Calculated properties

Mn₂RhIr in Cmmm, #65 was studied in DFT (r2SCAN), where its energy released on F₂ uptake equals 7.88 eV per molecule and its first-step F₂ uptake by mass equals 8.0 %.
Within DFT (r2SCAN), Mn₅PdPt₄ in P4/m, #83 is found to have an energy released on F₂ uptake of 7.79 eV per molecule and a first-step F₂ uptake by mass of 1.6 %.